Calculated properties

At the PBE+D3(BJ) level, AlB₅P₆ in Amm2 shows a heat of formation of 0.15 eV per atom. According to r2SCAN meta-GGA, RuSi₂ in Fm3̄m has a lowest Γ-point phonon frequency excluding acoustic modes (imaginary reported as negative) of 256.4 1/cm. According to DFT (PBEsol), Cs₂Ag₂TiTe₄ in P4₂/mcm has a heat of formation of -0.72 eV per atom. According to MACE-MPA-0 (machine-learned potential), Hf₂TiMoSi₂ in P2₁/m has a heat of formation of -0.72 eV per atom. At the r2SCAN meta-GGA level, CdSb in P6₃mc (remark: doubtful: it includes the strain energy of another functional's geometry) shows an energy relative to the Pbca phase of 227.4 meV per atom. At the WC level, shandite-type Rh₃Pb₂Se₂ shows a near-Fermi-level density of states (DOS, window half-width ≈ 0.2 eV) of 0.467 states/eV per atom. At the DFT (PBEsol) level, IrSi in P213 (on the lattice of NiSi) shows a mean nearest-neighbour distance of 2.356 Å and a ⟨dNN⟩ (Ir site, 7-fold coordination) of 2.394 Å. According to DFT (PBE), WSe3 in P6/mmm has a near-Fermi-level density of states (DOS, window half-width ≈ 0.4 eV) of 0.718 states/eV per atom. According to PET-OMAD-S (machine-learned potential), ZnPbPAs in I2₁2₁2₁ has a heat of formation of 0.05 eV per atom. At the PET-OMAD-S (machine-learned potential) level, a sheet of MoReS4 (+1% biaxial strain in its plane) shows a ΔE vs. the undeformed cell of 2.183 meV per atom and an average in-plane stress σ2D (+ tensile, − compressive) of 1.225 N/m. According to GW (G0W0 from PBE), YGaP₂ in P3m1 (using the InGaP₂ cell parameters) has a theoretical lowest direct bandgap of 1.843 eV. At the DFT (PBEsol) level, InGa₂BN₄ in P3m1 shows a lowest Γ-point phonon frequency excluding acoustic modes (imaginary reported as negative) of 70.07 1/cm.